Task: estimate the DFT-HSE06 result for a Zn_Al-Li_Al pair in AlN (aluminum nitride) (charge -1, spin 1, about Cs symmetry, nucleus: Al with 4 N at 1.86 to 1.91 Å, 4.63 Å from the atom with the most spin, mean of 4 alike) (remark: the isotropic part lacks core polarization).
Answer: ²⁷Al principal hyperfine constant Aii (smallest in magnitude) -13.0 MHz, principal ²⁷Al hyperfine coupling of second-largest magnitude -14.5 MHz and principal ²⁷Al hyperfine coupling of largest magnitude -14.7 MHz

Task: estimate the DFT-HSE06 result for C on Al's site next to Ga on Al's site in alpha-Al2O3 (space group R-3c) (charge +2, spin 1/2, about C1 symmetry, nucleus: Al with 5 O at 1.80 to 1.94 Å, 1.88 Å from the atom with the most spin) (remark: the isotropic part lacks core polarization).
Answer: ²⁷Al principal hyperfine constant Aii (smallest in magnitude) -16.9 MHz, principal ²⁷Al hyperfine coupling of second-largest magnitude -20.0 MHz and principal ²⁷Al hyperfine coupling of largest magnitude -20.2 MHz